Q: What does r²SCAN give for monoclinic Cu2AuIn4 (C2/m)?
A: The incompressibility is 79 GPa.

Q: What does PET-OMat-S (machine-learned potential) give for orthorhombic PdSnS (Pca2_1)?
A: The softest optical mode frequency at q = 0 (negative if unstable) is 40.14 1/cm.

Q: What does r²SCAN give for LaLuPBi (R3m)?
A: The volumetric mass density is 8.087 g/cm3, the mean NN distance is 2.963 Å, the lattice parameter along the a axis is 4.290 Å, the c is 21.40 Å and the mean bond length between the P site and its 6 nearest neighbours is 2.944 Å.

Q: What does PET-OMat-S+D3(BJ) (machine-learned potential) give for triclinic FeSCl7 (P1)?
A: The E_f is -0.78 eV atom⁻¹.

Task: estimate the HSE06 result for hexagonal K2AgAuS2 (P-6m2) (remark: doubtful: differences from other cells or methods may come from unequal k-meshes, smearings or other settings).
Answer: softest optical mode frequency at q = 0 (negative if unstable) -86.78 1/cm

Q: What does PBEsol give for rhombohedral Sc4RuNi2Zn (R-3m)?
A: The softest optical mode frequency at q = 0 (negative if unstable) is 92.92 1/cm.

Task: estimate the HSE06 result for rhombohedral CdHfO3 (R32) (R3 order with 12% unlike pairs).
Answer: volume per atom 13.8 Å³/atom

Q: What does PBEsol give for rhombohedral HgBiP (R3m)?
A: The incompressibility is 27 GPa.

Task: estimate the PBEsol result for tetragonal Zr3Pt4P4 (I-42m).
Answer: orientationally averaged effective hole mass (harmonic average) 0.286 m_0, polycrystalline shear modulus in the Voigt-Reuss-Hill approximation 39.43 GPa, E_VRH 107.6 GPa, C11 169.2 GPa and C12 117.6 GPa

Task: estimate the PBEsol result for orthorhombic In2AlAs3 (Cmcm).
Answer: density of states within about 0.4 eV of the Fermi energy 0.456 states/eV per atom

Task: estimate the HSE06 result for cubic Cs2NpI6 (Fm-3m).
Answer: largest local magnetic moment (spin contribution) 3.230 μB

Q: What does HSE06 give for HfTi2Cr2N5 (R3m) (+2.4% biaxial strain in the (0001) plane)?
A: The density of states within about 0.2 eV of the Fermi energy is 0.158 states/eV per atom, the spin polarisation near the Fermi level is -20.62 %, the largest local magnetic moment (spin contribution) is 2.614 μB, the energy relative to the unstrained structure is 19.87 meV atom⁻¹ and the average of the two in-plane principal stresses (tension taken as positive) is 13.26 GPa.